DFT results

α-cristobalite SiO2(101) slab bearing 4.9 single silanols (≡Si-OH) per square nanometer of surface, gain peak (mostly the O-H stretch of hydrogen-bonded OH bonded to Si) in the infrared difference spectrum (after less before, reacting groups only, field normal to the surface, 20 cm-1 line width) of the step In-O-H* + HfCl4 → In-O-HfCl3* + HCl (earlier: InMe3 binds at O-H and loses Me as CH4, then H2O replaces the grafted group's Me with OH, releasing CH4 (twice)), A_cell = 1.6 nm² / r²SCAN+rVV10 (remark: not checked against measurements; the product may have lower forms) / increase in infrared intensity per cell (equivalent single line of the same height) 450 km/mol
otherwise H-covered Si(111), gain peak (mostly the Si-H stretch of SiH bonded to three Si) in the infrared difference spectrum (after less before, reacting groups only, field normal to the surface, 20 cm-1 line width) of the step SiHCl3(g) → SiHCl2* + Cl* (at two neighbouring top atoms (bare Si and bare Si)), 1.2 nm² cell / r²SCAN+rVV10 (remark: not checked against measurements; the product may have lower forms) / increase in infrared intensity per cell (equivalent single line of the same height) 11 km/mol